bond-breaking step HCOOH* → CHOH* + oxygen adatom on ruthenium (10-15) with a preadsorbed C<sub>2</sub>H<sub>5</sub> density of 5.9 nm⁻², 1.35 nm² surface supercell
functional: r2SCAN+rVV10//rev-vdW-DF2
remark: the same calculation in rev-vdW-DF2 missed its lab check on clean surfaces' barriers; the layer rearranges into a higher form than its reference, and a lower one may exist; the layer has a lower arrangement that the search missed; the search may have missed a lower arrangement of the layer
forward barrier E<sub>a</sub>,fwd, referenced to the adsorbed reactant: 1.02 eV

the reaction HfH(cyclo[CCHCHCHCH])Cp(NH)Cl* → HfH(cyclo[CCHCHCHCH])(NH)Cl* + (Cp)* on Hf/N-terminated HfN(100)
functional: RPBE//rev-vdW-DF2
forward barrier E<sub>a</sub>,fwd, referenced to the adsorbed reactant: 1.71 eV

reaction Rh(C2H4)2(acac)* → Rh(C2H4)(acac)* + C2H4* on Rh(211) precovered with 11.2 H per nm², 1.78 nm² cell, acac: acetylacetonate
functional: optB88-vdW//rev-vdW-DF2
remark: the same calculation in rev-vdW-DF2 missed its lab check on clean surfaces' barriers; DFT didn't follow the whole path
forward barrier E<sub>a</sub>,fwd, referenced to the adsorbed reactant: 0.19 eV
transition-state energy relative to the gas-phase reactant: -1.78 eV

RuF5* → RuF4* + F* over Al-terminated RuAl(100) in the presence of 2.8 CH3CH(CH2)CH3 per nm², periodic surface cell of 1.07 square nanometres
functional: RPBE//rev-vdW-DF2
remark: it may split as it lands
forward barrier E<sub>a</sub>,fwd, referenced to the adsorbed reactant: 0.76 eV

I atom transfer from adsorbed AlClI to the Al-terminated NiAl(100) surface, leaving AlCl*
functional: rev-vdW-DF2
remark: this method missed its lab check; the saddle is mainly another motion than the bond's breaking
forward barrier E<sub>a</sub>,fwd, referenced to the adsorbed reactant: 0.02 eV

reaction MoO2(acac)2* → MoO2(acac)* + acac* on Mo(321) precovered with 1.2 acac per nm², 1.67 nm² cell, acac: acetylacetonate
functional: RPBE//rev-vdW-DF2
remark: the barrier may be far too high, as the path may not begin at the reactant's lowest pose; DFT didn't follow the whole path; the top lies below the separated reactants or products
forward barrier E<sub>a</sub>,fwd, referenced to the adsorbed reactant: -0.22 eV
transition-state energy relative to the gas-phase reactant: -2.46 eV

dissociation of adsorbed cyclo[CH(O)CHCHCHCHCH] into cyclo[CCHCHCH(O)CHCH]* and H* on Ir(100)
functional: rev-vdW-DF2
remark: this method missed its lab check
forward barrier E<sub>a</sub>,fwd, referenced to the adsorbed reactant: 0.60 eV

SiH<sub>2</sub>Cl<sub>2</sub>* → SiHCl<sub>2</sub>* + H* over Si-terminated CoSi<sub>2</sub>(111) in the presence of 0.7 iPr-DAD per nm², 1.49 nm² cell, iPr-dad: 1,4-diisopropyl-1,4-diazabutadiene
functional: optB88-vdW//rev-vdW-DF2
remark: the same calculation in rev-vdW-DF2 missed its lab check on clean surfaces' barriers; the saddle is mainly another motion than the bond's breaking
forward barrier E<sub>a</sub>,fwd, referenced to the adsorbed reactant: 0.44 eV
transition-state energy relative to the separately adsorbed products: 1.43 eV
transition-state energy relative to the gas-phase reactant: -0.12 eV

the reaction Ni(tmeda)Cl2* → NiCl2* + tmeda* on Ni/Si-terminated NiSi(111) precovered with 2.6 H per nm², 1.54 nm² cell, tmeda: tetramethylethylenediamine
functional: RPBE//rev-vdW-DF2
remark: an adsorbed state may be short-lived; the path may rise further; only an estimate, as no saddle converged; may be bound too weakly, as this method favours another spin
forward barrier E<sub>a</sub>,fwd, referenced to the adsorbed reactant: 0.21 eV

reaction Al(Cp)* → Al* + (Cp)* on Al-terminated D023-ZrAl3(110)
functional: RPBE//rev-vdW-DF2
forward barrier E<sub>a</sub>,fwd, referenced to the adsorbed reactant: 0.75 eV
transition-state energy relative to the gas-phase reactant: -0.43 eV

the reaction Sc(Me-amd)Cp2* → Sc(Me-amd)(Cp)* + (Cp)* on Al/Sc-terminated Al3Sc(111) precovered with 2.0 (Cp) per nm², 2.03 nm² cell, Me-amd: N,N'-dimethylacetamidinate
functional: rev-vdW-DF2
remark: this method missed its lab check on clean surfaces' barriers; the path may rise further; only an estimate, as no saddle converged
forward barrier E<sub>a</sub>,fwd, referenced to the adsorbed reactant: 0.67 eV

N(CH<sub>3</sub>)<sub>2</sub>* → CH<sub>3</sub>NCH<sub>2</sub>* + H* on Al/Cu-terminated θ-CuAl<sub>2</sub>(101)
functional: r2SCAN+rVV10//rev-vdW-DF2
remark: the same calculation in rev-vdW-DF2 missed its lab check
forward barrier E<sub>a</sub>,fwd, referenced to the adsorbed reactant: 1.64 eV